Simulation summary

We ran r2SCAN meta-GGA on Hf7SrC8 (space group P4/mmm) (distant pair) and found that its shortest Sr···Sr pair distance d_min is 4.680 Å.